Simulation summary

Q: What does HSE give for ordered In0.25Al0.75As0.125P0.125Sb0.75 (Cm, monoclinic)?
A: The theoretical density is 4.454 g/cm^3, the mean distance to the closest neighbouring atom is 2.572 Å, the a is 14.97 Å, the unit-cell parameter b is 8.626 Å, the c is 8.668 Å and the β (conventional cell) is 125.1 °.

Q: What does SevenNet-0 (machine-learned potential) give for a (11-20)-oriented surface of ScInSe2 (R3m, rhombohedral) (slab thickness = 7.6 Å) (remark: doubtful)?
A: The surface formation energy is 0.37 J/m².

Q: What does HSE give for a (100)-oriented surface of Ba3Au4 (Immm, orthorhombic) (slab thickness = 10.9 Å) (remark: doubtful: it includes the strain energy of another functional's geometry)?
A: The surface formation energy is 0.61 J/m².

Task: estimate the SG4 result for the (11-20) surface of Ru (R-3m) (4.0 Å film).
Answer: work function Φ 4.31 eV
Experimentally, Ru (P63/mmc) has a work function of 4.8 eV (polycrystal, preferred literature value).

Task: estimate the r²SCAN result for a (10-10)-oriented surface of La3RhIn3Sn2 (P-62m, hexagonal) (slab thickness = 13.3 Å).
Answer: surface formation energy 0.79 J/m²

Q: What does PET-OMat-S (machine-learned potential) give for the (110) surface of YbGa (Pm-3m) (10.0 Å film)?
A: The surface formation energy is 1.00 J/m².

Q: What does HSE give for the (11-20) surface of PdNiAuIn2 (P3m1) (8.7 Å film)?
A: The work function Φ is 4.32 eV.

Q: What does optB88-vdW give for a thin film exposing the (11-20) face of SrAl (slab thickness of about 9 Å)?
A: The work function Φ is 3.34 eV.

Task: estimate the GGA-PBEsol result for In3Au6BiSb2 (Cm, monoclinic).
Answer: density of states within about 0.4 eV of the Fermi energy 0.362 states/eV per atom and enthalpy of mixing ΔH_mix from the R3m end members InAu2Sb and InAu2Bi 1.521 meV/atom

Q: What does PET-OMat-S (machine-learned potential) give for Ru6RhAl7 (P4/mmm)?
A: The G_H is 98.73 GPa, the Young's modulus (Voigt–Reuss–Hill average) is 253.2 GPa, the second-order elastic constant C11 is 291.9 GPa, the second-order elastic constant C12 is 143.9 GPa, the second-order elastic constant C13 is 144.9 GPa and the second-order elastic constant C33 is 293.9 GPa.

Q: What does rVV10 give for silicon at the phosphorus position (Si(P)) (site 1 of 2) in ordered MgSnP1.5As0.5 (C2, monoclinic) (1-in-12 replacement)?
A: The total spin moment per cell is 1 μB and the largest on-site spin moment is 0.187 μB.

Task: estimate the LDA result for antimony at the phosphorus position (Sb(P)) in Ag5PO4Se (P4/nmm, tetragonal) (1-in-4 replacement) (remark: doubtful: it includes the strain energy of another functional's geometry).
Answer: substitutional energy 5.25 eV